{"formula": "CdInPSe", "case": "(112̄0)-oriented slab, slab thickness of about 8 Å, indexed in the ordered cell, P atoms nearest the surface replaced with As", "xc": "optB86b-vdW", "E_vac − E_CBM [eV]": 4.21}
{"formula": "Sc₂S₂Se", "sg": "Immm", "case": "(100) facet, d_slab = 3.7 Å", "xc": "PBEsol", "E_vac − E_CBM [eV]": 4.31}
{"formula": "SrPtTeO₆", "sg": "P312", "case": "(112̄0) facet, d_slab = 7.9 Å", "xc": "TM", "E_vac − E_CBM [eV]": 5.06}
{"formula": "Sr₅N₂S₂", "sg": "C2/m", "case": "(010) facet, d_slab = 7.3 Å", "xc": "HISS", "E_vac − E_CBM [eV]": 1.88}
{"formula": "Pb4GeTe5", "sg": "I4", "case": "(100) surface, 15.0 Å film", "xc": "AM05", "E_vac − E_CBM [eV]": 3.57}
{"formula": "In₅Ga₃Te₂Se₆", "sg": "Cm", "case": "ultrathin sheet, 1 ML", "xc": "HSE06+D3", "E_vac − E_CBM [eV]": 3.86}
{"formula": "LiSnBr3", "sg": "P21/m", "case": "(010) surface, 6.5 Å film", "xc": "HISS", "E_vac − E_CBM [eV]": 3.46}
{"formula": "Sr₂HgAsSb", "sg": "Cmc2₁", "case": "(100) facet, d_slab = 9.2 Å", "xc": "HSE06", "E_vac − E_CBM [eV]": 2.90}
{"formula": "SiSbTe₃", "sg": "R3̄", "case": "ultrathin sheet, 1 ML", "xc": "LDA", "E_vac − E_CBM [eV]": 4.21}
{"formula": "Ca₂Au₂PSb", "sg": "P3m1", "case": "(112̄0) facet, d_slab = 8.9 Å", "xc": "vdW-DF3-opt2", "E_vac − E_CBM [eV]": 3.55}
{"formula": "LuBiO4", "sg": "P21/c", "case": "(100) surface, 7.6 Å film", "xc": "PBEsol", "E_vac − E_CBM [eV]": 5.08}
{"formula": "Sn2GeSi", "sg": "I-42d", "case": "(110) surface, 4.3 Å film, hydrogen-capped", "xc": "HISS", "E_vac − E_CBM [eV]": 2.82}